Formula & Symmetry & Case & Method & Result & experimental value \\
\hline
monoclinic PdGaSnIrTe₂ & P2₁/c & - & r²SCAN+rVV10 & mass density 9.46 g/cm³; cohesion energy 4.33 eV per atom & - \\
Mn2Ni2Sn3 & Pnma & - & r2SCAN & mass density 8.05 g/cm³; decomposition energy ΔEd (compound minus competing phases) 87 meV/atom; cohesion energy 3.73 eV per atom; total DOS at the Fermi energy 0.56 per eV per atom & - \\
brownmillerite-type Ca₂Co₂O₅ & Pnma & - & r²SCAN+U & mass density 4.32 g/cm³; decomposition energy ΔEd (compound minus competing phases) 70 meV/atom; total DOS at the Fermi energy 0.09 per eV per atom & - \\
trigonal InTa₆C₃Se₆ & P31m & - & r2SCAN & mass density 9.03 g/cm³; cohesion energy 6.28 eV per atom; total DOS at the Fermi energy 0.296 per eV per atom & - \\
orthorhombic HgZnCl₄ & I222 & - & r²SCAN+rVV10 & mass density 4.28 g/cm³; decomposition energy ΔEd (compound minus competing phases) 68 meV/atom; cohesion energy 2.32 eV per atom & - \\
rhombohedral Ba₂Sr₂Ga₂TiTeO₁₂ & R3̄m & - & r2SCAN & mass density 6.35 g/cm³; cohesion energy 5.32 eV per atom & - \\
rhombohedral Ti₂₄Sb₂₄O & R3 & treated as non-magnetic & r2SCAN & mass density 6.40 g/cm³; cohesion energy 4.20 eV per atom; total DOS at the Fermi energy 0.802 per eV per atom & - \\
Na2Si4O9 & C2/m & - & r2SCAN & mass density 2.37 g/cm³; decomposition energy ΔEd (compound minus competing phases) 35 meV/atom; cohesion energy 5.88 eV per atom & Na2Si4O9 (ertixiite, Pa-3): density = 2.35 g/cm³ \\
rhombohedral Ga₄Ti₇O₁₆ & R3̄m & - & r2SCAN & mass density 4.28 g/cm³; cohesion energy 6.06 eV per atom; total DOS at the Fermi energy 0.153 per eV per atom & - \\
tetragonal ZnZr₄Sn₃Te₄ & P4̄2m & - & r2SCAN & mass density 7.56 g/cm³; decomposition energy ΔEd (compound minus competing phases) 17 meV/atom; cohesion energy 4.33 eV per atom; total DOS at the Fermi energy 0.30 per eV per atom & - \\
CsBa2Mo2ReO12 & C2/c & - & r2SCAN & mass density 5.01 g/cm³; decomposition energy ΔEd (compound minus competing phases) 16 meV/atom; cohesion energy 5.71 eV per atom & - \\
orthorhombic Ba₄InAs₃Te & Cmmm & - & r²SCAN+rVV10 & mass density 5.17 g/cm³; decomposition energy ΔEd (compound minus competing phases) 76 meV/atom; cohesion energy 3.93 eV per atom & - \\
trigonal Zr₃B₂CS₂ & P3m1 & - & r2SCAN & mass density 4.99 g/cm³; decomposition energy ΔEd (compound minus competing phases) 209 meV/atom; cohesion energy 6.53 eV per atom; total DOS at the Fermi energy 0.17 per eV per atom & - \\
monoclinic NiPdF₈ & C2 & - & r²SCAN+rVV10 & mass density 4.69 g/cm³; decomposition energy ΔEd (compound minus competing phases) -7 meV/atom; cohesion energy 3.15 eV per atom & - \\
RaSmCdPSe2 & Cmcm & - & r²SCAN+rVV10 & mass density 6.62 g/cm³; decomposition energy ΔEd (compound minus competing phases) 11 meV/atom & - \\
tetragonal Ac₂MoO₆ & I4₁/acd & - & r2SCAN & mass density 7.28 g/cm³; decomposition energy ΔEd (compound minus competing phases) -98 meV/atom; cohesion energy 6.47 eV per atom & - \\
cubic Bi₂O₃ & I4̄3d & - & r2SCAN & mass density 7.06 g/cm³; decomposition energy ΔEd (compound minus competing phases) 161 meV/atom; cohesion energy 3.74 eV per atom & Bi2O3 (P21/c): cohesive energy = 1735.6 kJ/mol (298.15 K, enthalpy of atomisation at 298 K); Bi2O3 (bismite, P21/c): density = 9 g/cm³ \\
tetragonal HfSiO & P4/nmm & - & r2SCAN & mass density 8.41 g/cm³; decomposition energy ΔEd (compound minus competing phases) 258 meV/atom; cohesion energy 6.55 eV per atom; total DOS at the Fermi energy 0.44 per eV per atom & - \\
hexagonal LaTh₃Al₈ & P6/mmm & - & r2SCAN & mass density 6.08 g/cm³; decomposition energy ΔEd (compound minus competing phases) 7 meV/atom; cohesion energy 4.71 eV per atom; total DOS at the Fermi energy 0.37 per eV per atom & - \\
trigonal Th₂SiTe₂ & P3̄m1 & - & r²SCAN+D4 & mass density 7.03 g/cm³; decomposition energy ΔEd (compound minus competing phases) 179 meV/atom & - \\
orthorhombic Sc₃Ag₂Zn₂ & Immm & - & r2SCAN & mass density 5.98 g/cm³; decomposition energy ΔEd (compound minus competing phases) 96 meV/atom; cohesion energy 3.23 eV per atom; total DOS at the Fermi energy 0.74 per eV per atom & - \\
monoclinic Cu₂ReCl₆ & P2₁/c & - & r²SCAN+rVV10 & mass density 4.55 g/cm³; cohesion energy 3.47 eV per atom & - \\
orthorhombic CsAgCdS₂ & Cccm & - & r²SCAN+rVV10 & mass density 5.00 g/cm³; decomposition energy ΔEd (compound minus competing phases) -9 meV/atom; cohesion energy 3.14 eV per atom & - \\
Mo2O3(AsO4)2 & P4/n & - & r²SCAN+rVV10 & mass density 3.91 g/cm³; decomposition energy ΔEd (compound minus competing phases) 110 meV/atom; cohesion energy 4.89 eV per atom & - \\